Simulation summary

* fcc Hf: DFT (r2SCAN) interband ε2 (0.5 eV) 8.8, interband ε2 (0.75 eV) 17, interband ε2 (1 eV) 25, interband ε2 (1.25 eV) 33, interband ε2 (1.5 eV) 23, interband ε2 (2 eV) 13
* SrSnAs2O8 (C2/m): r²SCAN shifted to the HSE06 gap refractive index at 589 nm (nearly perpendicular to the bc plane) 1.73, refractive index at 589 nm (along b) 1.74, refractive index at 589 nm (at 5° from c) 1.80
* C14H14Cl2N4Zn (P21): r²SCAN+rVV10 volume 10.3 Å³/atom
* Ta4WMn (P4/mmm): DFT (r2SCAN) plasma frequency 5.91 eV, rms Fermi velocity 5.75 ×10⁵ m/s, resistivity times mean free path 8.78 ×10⁻¹⁶ Ω m², lowest plasma frequency 4.35 eV, highest plasma frequency 6.55 eV, resistivity times mean free path along best axis 7.03 ×10⁻¹⁶ Ω m²
* SnCuPtPd (I-4m2), 119Sn Mössbauer spectrum: DFT (r2SCAN) isomer shift against CaSnO3 or SnO2 (Sn) 1.33 mm/s, quadrupole splitting (Sn) 0.44 mm/s, field gradient Vzz (Sn) -5.31 ×10²¹ V/m², field gradient's asymmetry (Sn) 0.00
* Ti8Mo2Rh (C2/m): DFT (r2SCAN) reflectance (450 nm) 54 %, reflectance (550 nm) 55 %, reflectance (633 nm) 59 %, reflectance (650 nm) 59 %
* ZrNp2Rb3S6 (C2/m): r²SCAN+rVV10 volume 26.8 Å³/atom
* Al2Ga2Y (I4/mmm): DFT (r2SCAN) reflectance (450 nm) 57 %, reflectance (550 nm) 58 %, reflectance (633 nm) 62 %, reflectance (650 nm) 63 %
* Zn16AgSc2 (R3m): DFT (r2SCAN) colour CIELAB (L*) 79, colour CIELAB (a*) 0.00, colour CIELAB (b*) -5, colour CIELAB (C*) 5
* Y5Te (P4/mmm): DFT (r2SCAN) shear modulus 27.6 GPa, Young's modulus 69.3 GPa, Poisson ratio 0.26, density 5.09 g/cm³, hydrostatic bulk modulus 46.3 GPa, universal anisotropy index 1.6
* Cs2TcF7 (C2/c): DFT (r2SCAN) volume 18.4 Å³/atom
* Pt5LaSi2 (Immm): DFT (r2SCAN) reflectance (450 nm) 49 %, reflectance (550 nm) 50 %, reflectance (633 nm) 54 %, reflectance (650 nm) 53 %
* Al2Ga3Hf3 (Cmcm): DFT (r2SCAN) interband ε2 (3 eV) 17, interband ε2 (5 eV) 12
* Bi2BaS4 (P-6): r²SCAN+rVV10 electron effective mass 0.52 m_e
* Tl2SeOF4 (Cmcm): r²SCAN+rVV10 electron mass (along c) 0.29 m_e, electron mass (along a) 0.56 m_e, electron mass (along b) 1.4 m_e
* Pt2Ni5V (Pbam): DFT (r2SCAN) calculated band gap 0.00 eV